When a S dopant on a C site (S_C) in 3C-CSi (charge +2, no free-carrier scattering, 1e20 defects/cm³, 300 K, relaxation-time approximation) is calculated with r2SCAN + T-matrix and Boltzmann transport (remark: this method missed its lab check on dopants that give free carriers; the defect's scattering is probably a little low; may not be converged in the phonon mesh), the 50% accumulation frequency of the lattice thermal conductivity is 3.6 THz and the MFP below which phonons contribute 50% of the lattice thermal conductivity is 1100 nm.

We ran HSE06 (partly with r2SCAN force constants) + T-matrix and Boltzmann transport on a N dopant on an O site (N_O) in cubic In2O3 (neutral, 1 unpaired electron, 1e20 defects/cm³, 300 K, relaxation-time approximation) (remark: the same calculation in r2SCAN missed its lab check; leaves out scattering by the defect's spin or reorientation) and found that its 50% accumulation frequency of the lattice thermal conductivity is 1.5 THz and its MFP below which phonons contribute 50% of the lattice thermal conductivity is 120 nm.

When a C dopant on a Ga site (C_Ga) in zinc-blende AsGa (space group F-43m, No. 216) (charge +1, no free-carrier scattering, 1e20 defects/cm³, 300 K, relaxation-time approximation) is calculated with r2SCAN + T-matrix and Boltzmann transport (remark: this method missed its lab check on dopants that give free carriers; the defect's scattering is probably a little low), the 50% accumulation frequency of the lattice thermal conductivity is 1.5 THz and the MFP below which phonons contribute 50% of the lattice thermal conductivity is 280 nm.

We ran PBEsol (partly with r2SCAN force constants) + T-matrix and Boltzmann transport on Cl on As's site in cubic BAs (space group F-43m) (neutral, 2 unpaired electrons, 1e20 defects/cm³, 300 K, relaxation-time approximation) (remark: the same calculation in r2SCAN missed its lab check; leaves out scattering by the defect's spin or reorientation; from a small supercell, whose images affect the defect strongly) and found that its 50% accumulation frequency of the lattice thermal conductivity is 2.5 THz and its MFP below which phonons contribute 50% of the lattice thermal conductivity is 250 nm.

When a substitutional O atom (O_C) in cubic diamond (C) (charge +2, no free-carrier scattering, 1e20 defects/cm³, 300 K, relaxation-time approximation) is calculated with HSE06 (partly with r2SCAN force constants) + T-matrix and Boltzmann transport (remark: the same calculation in r2SCAN missed its lab check on dopants that give free carriers; from a small supercell, whose images affect the defect strongly), the 50% accumulation frequency of the lattice thermal conductivity is 6.0 THz and the MFP below which phonons contribute 50% of the lattice thermal conductivity is 2000 nm.

We ran r2SCAN + T-matrix and Boltzmann transport on a substitutional Ni atom (Ni_Si) in c-Si (neutral, 1e20 defects/cm³, 300 K, relaxation-time approximation) (remark: this method missed its lab check; the change in the bonds probably reaches beyond the atoms calculated; rough, as its electronic state depends on the k-points; rough, as an atom is too loosely held to be harmonic) and found that its 50% accumulation frequency of the lattice thermal conductivity is 4.3 THz and its MFP below which phonons contribute 50% of the lattice thermal conductivity is 51 nm.

We ran r2SCAN + T-matrix and Boltzmann transport on a B dopant on a Mg site (B_Mg) in rock-salt MgO (charge +1, B relaxed off the site, no free-carrier scattering, 1e20 defects/cm³, 300 K, relaxation-time approximation) (remark: this method missed its lab check on dopants that give free carriers; the defect's scattering is probably a little low) and found that its 50% accumulation frequency of the lattice thermal conductivity is 5.3 THz and its MFP below which phonons contribute 50% of the lattice thermal conductivity is 36 nm.

We ran HSE06 (partly with r2SCAN force constants) + T-matrix and Boltzmann transport on a Sr dopant on an Al site (Sr_Al) in w-AlN (charge -1, no free-carrier scattering, 1e20 defects/cm³, 300 K, relaxation-time approximation) (remark: the same calculation in r2SCAN missed its lab check on dopants that give free carriers; the defect's scattering is probably a little low) and found that its 50% accumulation frequency of the lattice thermal conductivity is 6.0 THz and its MFP below which phonons contribute 50% of the lattice thermal conductivity is 60 nm.

When a Ga dopant on an Al site (Ga_Al) in α-Al2O3 (space group R-3c, No. 167) (charge -2, Ga relaxed off the site, no free-carrier scattering, 1e20 defects/cm³, 300 K, relaxation-time approximation) is calculated with HSE06 (partly with r2SCAN force constants) + T-matrix and Boltzmann transport (remark: the same calculation in r2SCAN missed its lab check on dopants that give free carriers; the defect's scattering is probably a little low; may not be converged in the phonon mesh), the 50% accumulation frequency of the lattice thermal conductivity is 4.1 THz and the MFP below which phonons contribute 50% of the lattice thermal conductivity is 40 nm.

We ran HSE06 (partly with r2SCAN force constants) + T-matrix and Boltzmann transport on a B dopant on an In site (B_In) in rhombohedral GaInO4Zn (space group R3m, No. 160) (ordered model, neutral, B relaxed off the site, like an interstitial beside a vacancy, 1e20 defects/cm³, 300 K, relaxation-time approximation) (remark: the same calculation in r2SCAN missed its lab check; the real, disordered material conducts heat much less well) and found that its 50% accumulation frequency of the lattice thermal conductivity is 1.3 THz and its MFP below which phonons contribute 50% of the lattice thermal conductivity is 220 nm.

When a B dopant on a Hf site (B_Hf) in monoclinic HfO2 (space group P2_1/c, No. 14) (charge -1, B relaxed off the site, like an interstitial beside a vacancy, no free-carrier scattering, 1e20 defects/cm³, 300 K, relaxation-time approximation) is calculated with PBEsol (partly with r2SCAN force constants) + T-matrix and Boltzmann transport (remark: the same calculation in r2SCAN missed its lab check on dopants that give free carriers; the defect's scattering is probably a little low; the host's anharmonic force constants fit less well than usual), the 50% accumulation frequency of the lattice thermal conductivity is 2.1 THz and the MFP below which phonons contribute 50% of the lattice thermal conductivity is 33 nm.

When an Y dopant on a Sn site (Y_Sn) in tetragonal rutile O2Sn (charge -1, no free-carrier scattering, 1e20 defects/cm³, 300 K, relaxation-time approximation) is calculated with r2SCAN + T-matrix and Boltzmann transport (remark: this method missed its lab check on dopants that give free carriers; the defect's scattering is probably a little low), the 50% accumulation frequency of the lattice thermal conductivity is 2.9 THz and the MFP below which phonons contribute 50% of the lattice thermal conductivity is 74 nm.

When a N dopant on an O site (N_O) in β-Ga2O3 (threefold (two tetrahedral Ga neighbors) O site, neutral, 1 unpaired electron, 1e20 defects/cm³, 300 K, relaxation-time approximation) is calculated with HSE06 (partly with r2SCAN force constants) + T-matrix and Boltzmann transport (remark: the same calculation in r2SCAN missed its lab check; leaves out scattering by the defect's spin or reorientation), the 50% accumulation frequency of the lattice thermal conductivity is 2.3 THz and the MFP below which phonons contribute 50% of the lattice thermal conductivity is 76 nm.

We ran PBEsol (partly with r2SCAN force constants) + T-matrix and Boltzmann transport on a Pt dopant on a Si site (Pt_Si) in zinc-blende GeSi (ordered model, neutral, 1e20 defects/cm³, 300 K, relaxation-time approximation) (remark: the same calculation in r2SCAN missed its lab check; may not be converged in the phonon mesh; rough, as its electronic state depends on the k-points; the real, disordered material conducts heat much less well; rough, as an atom is too loosely held to be harmonic; the force constants are rough) and found that its 50% accumulation frequency of the lattice thermal conductivity is 3.1 THz and its MFP below which phonons contribute 50% of the lattice thermal conductivity is 29 nm.

When Na at an interstitial site (Na_i) in zinc-blende BP (charge +1, no free-carrier scattering, 1e20 defects/cm³, 300 K, relaxation-time approximation) is calculated with PBEsol (partly with r2SCAN force constants) + T-matrix and Boltzmann transport (remark: the same calculation in r2SCAN missed its lab check on dopants that give free carriers), the 50% accumulation frequency of the lattice thermal conductivity is 3.7 THz and the MFP below which phonons contribute 50% of the lattice thermal conductivity is 880 nm.

We ran r2SCAN + T-matrix and Boltzmann transport on a Mo dopant on an Al site (Mo_Al) in zinc-blende AlP (space group F-43m, No. 216) (charge +1, 2 unpaired electrons, no free-carrier scattering, 1e20 defects/cm³, 300 K, relaxation-time approximation) (remark: this method missed its lab check on dopants that give free carriers; the defect's scattering is probably a little low; leaves out scattering by the defect's spin or reorientation) and found that its 50% accumulation frequency of the lattice thermal conductivity is 2.8 THz and its MFP below which phonons contribute 50% of the lattice thermal conductivity is 91 nm.

We ran HSE06 (partly with r2SCAN force constants) + T-matrix and Boltzmann transport on Cu on B's site in BN (space group F-43m) (charge -2, no free-carrier scattering, 1e20 defects/cm³, 300 K, relaxation-time approximation) (remark: the same calculation in r2SCAN missed its lab check on dopants that give free carriers; the defect's scattering is probably a little low; from a small supercell, whose images affect the defect strongly) and found that its 50% accumulation frequency of the lattice thermal conductivity is 10 THz and its MFP below which phonons contribute 50% of the lattice thermal conductivity is 120 nm.

When a substitutional Cu atom (Cu_Ge) in diamond-cubic Ge (charge -3, no free-carrier scattering, 1e20 defects/cm³, 300 K, relaxation-time approximation) is calculated with HSE06 (partly with r2SCAN force constants) + T-matrix and Boltzmann transport (remark: the same calculation in r2SCAN missed its lab check on dopants that give free carriers; from a small supercell, whose images affect the defect strongly), the 50% accumulation frequency of the lattice thermal conductivity is 1.1 THz and the MFP below which phonons contribute 50% of the lattice thermal conductivity is 610 nm.

We ran PBEsol (partly with r2SCAN force constants) + T-matrix and Boltzmann transport on Be on In's site in zinc-blende InP (space group F-43m) (charge -1, no free-carrier scattering, 1e20 defects/cm³, 300 K, relaxation-time approximation) (remark: the same calculation in r2SCAN missed its lab check on dopants that give free carriers; the defect's scattering is probably a little low) and found that its 50% accumulation frequency of the lattice thermal conductivity is 1.2 THz and its MFP below which phonons contribute 50% of the lattice thermal conductivity is 480 nm.

We ran HSE06 (partly with r2SCAN force constants) + T-matrix and Boltzmann transport on P on As's site in zinc-blende AlAs (space group F-43m) (neutral, 1e20 defects/cm³, 300 K, relaxation-time approximation) (remark: the same calculation in r2SCAN missed its lab check) and found that its 50% accumulation frequency of the lattice thermal conductivity is 2.0 THz and its MFP below which phonons contribute 50% of the lattice thermal conductivity is 370 nm.

We ran r2SCAN + T-matrix and Boltzmann transport on a Sn dopant on an Al site (Sn_Al) in cubic AlSb (space group F-43m, No. 216) (charge +1, no free-carrier scattering, 1e20 defects/cm³, 300 K, relaxation-time approximation) (remark: this method missed its lab check on dopants that give free carriers; the defect's scattering is probably a little low) and found that its 50% accumulation frequency of the lattice thermal conductivity is 1.5 THz and its MFP below which phonons contribute 50% of the lattice thermal conductivity is 190 nm.